Q: What does B3LYP give for monoclinic InAl<sub>2</sub>GaAs<sub>2</sub>Bi<sub>2</sub> [No. 8]?
A: The calculated band gap is 0.40 eV.

Q: What does PBEsol give for monoclinic Ga<sub>2</sub>SnGeO<sub>7</sub> [No. 8]?
A: The calculated band gap is 1.92 eV.

Q: What does SOGGA11 give for monoclinic diarsenic trisulfide (As<sub>2</sub>S<sub>3</sub>) [No. 11] (cell parameters taken from Sb<sub>2</sub>S<sub>3</sub>)?
A: The calculated band gap is 0.52 eV.
In experiments on unstrained As2S3 (amorphous), the optical gap is 2.41 eV (295 K, Tauc plot).

Q: What does HSE06 give for orthorhombic PbSnS<sub>2</sub> [No. 38] ((001) plane strained biaxially by +2%, remaining dimensions unchanged) (remark: doubtful: the k-points may have missed a band edge, or a crossing of bands)?
A: The calculated band gap is 1.35 eV.
As measured, unstrained PbSnS2 (Pnma) has an optical gap of 1.05 eV.

Q: What does HSE06 give for cubic Cs<sub>2</sub>KInF<sub>6</sub> [No. 225] (cell parameters taken from Cs<sub>2</sub>KNiF<sub>6</sub>)?
A: The calculated band gap is 8.23 eV.

Task: estimate the DD-PBE0 result for HfZr7N8O4 [Imm2].
Answer: calculated band gap 2.99 eV

Task: estimate the TPSSh result for monoclinic GaY<sub>3</sub>N<sub>4</sub> [No. 12].
Answer: calculated band gap 1.41 eV

Task: estimate the HSE06 result for tetragonal RbLiZnTe<sub>2</sub> [No. 119].
Answer: calculated band gap 2.53 eV

Task: estimate the HSE06 result for hexagonal Ti<sub>4</sub>C<sub>2</sub>TeSe [No. 187] (cell parameters taken from Zr<sub>4</sub>C<sub>2</sub>TeSe).
Answer: calculated band gap 0.00 eV

Q: What does HSE06 give for tetragonal Ag<sub>2</sub>AlGaSe<sub>4</sub> [No. 82]?
A: The calculated band gap is 1.89 eV.

Task: estimate the HSE06+D3 result for monoclinic AlH<sub>2</sub>Br [No. 12].
Answer: calculated band gap 5.65 eV

Q: What does r2SCAN give for tetragonal RhPd<sub>8</sub> [No. 139] (under biaxial strain of +0.75% in the (001) plane)?
A: The calculated band gap is 0.00 eV.

Q: What does HISS+SOC give for C6H14N2Te10 [P-1] (-2.4% uniaxial strain along [100], other dimensions held)?
A: The calculated band gap is 1.39 eV.

Q: What does rev-vdW-DF2 give for rhombohedral CaPdCl<sub>6</sub> [No. 166]?
A: The calculated band gap is 0.84 eV.

Task: estimate the r2SCAN result for rutile titania.
Answer: calculated band gap 2.21 eV
Experimentally, it has a band gap of 3.0 eV (rutile, bulk).

Q: What does HISS give for orthorhombic Fe<sub>2</sub>Pd<sub>3</sub>Ni<sub>3</sub> [No. 47] (under biaxial strain of -3% in the (001) plane)?
A: The calculated band gap is 0.00 eV.

Q: What does M06-SX give for trigonal Ba<sub>3</sub>Mg<sub>4</sub>Zn<sub>2</sub>Sb<sub>6</sub> [No. 157] (-1.6% strain applied along the [11-20] axis)?
A: The calculated band gap is 0.99 eV.

Task: estimate the MGGAC result for tetragonal V<sub>5</sub>MnFe<sub>4</sub> [No. 123] ((001) plane strained biaxially by +3%, remaining dimensions unchanged) (remark: doubtful).
Answer: calculated band gap 0.00 eV

Q: What does HSE06 give for tetragonal HfRu<sub>5</sub>Al<sub>4</sub> [No. 123] (external pressure of 5 GPa)?
A: The calculated band gap is 0.00 eV.

Q: What does PBEsol+SOC give for tetragonal CoNi<sub>2</sub>In [No. 123]?
A: The calculated band gap is 0.00 eV.

Q: What does HSE06+D3(BJ) give for trigonal Hf<sub>3</sub>S<sub>3</sub>Se<sub>2</sub>Te [No. 156]?
A: The calculated band gap is 0.00 eV.

Task: estimate the HSE06 result for monoclinic RbAlP [No. 12] (cell parameters taken from RbInP).
Answer: calculated band gap 0.95 eV

Q: What does GLLB-SC give for NaLiZnTe2 [P3m1] (-1.5% biaxial strain in the (0001) plane)?
A: The calculated band gap is 1.86 eV.

Task: estimate the r2SCAN result for Cu$_{3}$K$_{2}$RbSb$_{2}$ [No. 166].
Answer: calculated band gap 1.42 eV